| compound | symmetry | case | functional | remark | result |
|---|---|---|---|---|---|
| YScO3 | Pnma | - | DFT (r2SCAN) | - | net magnetization 0.00 μ_B/atom |
| AuCeRbSe₃ | Cmcm | - | r2SCAN+rVV10 | - | volume 28.2 Å³/atom |
| As₃Sc₂Ti₂ | I2₁3 | - | DFT (r2SCAN) | - | volume 17.6 Å³/atom |
| Yb3TlC | Pm-3m | - | DFT (r2SCAN) | - | formation energy from the elements -0.33 eV/atom |
| B₂CuNbO₆ | R3̄ | - | DFT (r2SCAN) | - | formation energy from the elements -2.28 eV/atom |
| calcium hexafluorosilicate (CaSiF₆) | R3̄ | non-spin-polarized | DFT (r2SCAN) | - | bulk modulus K 12 GPa |
| ClH₅Si₂ | Cmc2₁ | - | r2SCAN+D4 | - | formation energy from the elements -0.20 eV/atom |
| FeNi₄Th | Cmmm | - | DFT (r2SCAN) | - | formation energy from the elements -0.32 eV/atom |
| Bi₃CdCsMg₃ | Pmm2 | - | r2SCAN+rVV10 | - | formation energy from the elements -0.42 eV/atom |
| F₆Rb₂V | I4/mmm | - | r2SCAN+U | - | volume 17.2 Å³/atom |
| URhGa5 | P4/mmm | - | DFT (r2SCAN) | - | reaction energy for loss of gallium as a solid 0.44 eV/atom |
| Cu3UO6 | R-3 | - | r2SCAN+U | - | mass per unit volume 7.26 g/cm^3; energy above the convex hull of competing phases 208 meV atom⁻¹ |
| copper pyroarsenate (Cu₂As₂O₇) | C2/m | - | DFT (PBEsol) | - | energy width W of the d bands nearest the Fermi level 2.37 eV; maximum hopping amplitude t_max of the frontier d bands 0.300 eV; energy spread of the frontier d-orbital levels 1.22 eV |
| CaMnRuSi₂ | P4/nmm | - | DFT (r2SCAN) | - | mass per unit volume 4.82 g/cm^3; cohesive energy per atom 4.82 eV/atom; DOS at EF 0.35 per eV per atom |
| ISSc | P6₃mc | - | DFT (PBE) | - | mass per unit volume 3.51 g/cm^3; energy above the convex hull of competing phases 50 meV atom⁻¹; cohesive energy per atom 4.42 eV/atom |
| Li₂N₂Si | I4̄2d | - | DFT (r2SCAN) | - | volume 9.2 Å³/atom |
| CuO₆Pt₃ | Cmmm | - | r2SCAN+rVV10 | - | mass per unit volume 11.17 g/cm^3; energy above the convex hull of competing phases -8 meV atom⁻¹; cohesive energy per atom 4.65 eV/atom; DOS at EF 0.15 per eV per atom |
| Y2Ru2O7 | Fd-3m | - | DFT (r2SCAN) | the magnetic order is undecided | net magnetization 0.00 μ_B/atom |
| Cs₆IKO₂ | Fm3̄m | - | DFT (r2SCAN) | - | net magnetization 0.00 μ_B/atom |
| Co₈H | R3̄m | - | DFT (r2SCAN) | - | formation energy from the elements 0.03 eV/atom |
| BaAuAs | P63/mmc | - | HSEsol | - | calculated bandgap 0.00 eV |
| CH₃OSCl | P2₁/c | - | r2SCAN+D4 | - | net magnetization 0.00 μ_B/atom |
| CsNaSnSe3 | Cmcm | - | r2SCAN+rVV10 | - | formation energy from the elements -1.00 eV/atom |
| AgCrK₄P₃ | P2₁/m | - | r2SCAN+rVV10 | - | net magnetization 0.00 μ_B/atom |